First-principles data

Crystal & System & Functional & Remark & Zn-O bond distance [angstrom] & Length of the shortest zinc–fluorine bond [angstrom] & max. Zn-F bond distance [angstrom] & min. Zn-F bond length (F in adsorbate) [angstrom] & d$_{max}$(Zn–F_ads) [angstrom] \\
\hline
fluorinated wurtzite ZnO(10-10), with 11.9 F per nm² & surface Zn atom (bonded to O and 2 F, and to 2 F of the adsorbate; 2.6 Å below the adsorbate-free surface's top heavy atom) beside intact adsorbed MoF6, coverage 0.75 per nm² & r2SCAN+rVV10 & the surface is metastable, as it has a lower form; partly dissociated, with a bond stretched by over 18%; at best metastable, as a reacted form is lower; a bond of the surface opens & 1.94 & 1.96 & 2.04 & 2.05 & 2.09 \\